{"formula": "silver mercury oxide (Ag₂HgO₂)", "sg": "#14", "xc": "r2SCAN+rVV10", "shear modulus [GPa]": 12, "Young's modulus [GPa]": 34}
{"formula": "Cs2SnSb2", "sg": "Ibam", "xc": "r²SCAN", "bulk modulus [GPa]": 14}
{"formula": "NF₃ (nitrogen(III) fluoride)", "sg": "#205", "xc": "HSE06", "calculated least direct gap [eV]": 8.96}
{"formula": "potassium dysprosium fluoride (KDyF₄)", "sg": "#123", "xc": "HSE06", "remark": "4f levels left out", "calculated least direct gap [eV]": 9.14}
{"formula": "SiC", "sg": "Pnma", "case": "(100) surface", "measured": "SiC (cubic, F-43m): ionisation energy 7 eV (photoemission threshold)", "xc": "r²SCAN", "ionization energy [eV]": 4.95}
{"formula": "As1 B2 P1", "sg": "#160", "xc": "HSE06", "calculated least direct gap [eV]": 3.76}
{"formula": "rubidium oxide (Rb₄O)", "sg": "#13", "xc": "optB86b-vdW", "calculated band gap [eV]": 0.00}
{"formula": "2H-WTe2", "sg": "P63/mmc", "measured": "WTe2 (Pmn21): density 9.43 g/cm³", "xc": "r2SCAN+rVV10", "density [g/cm³]": 9.19, "cohesive energy [eV/atom]": 4.54}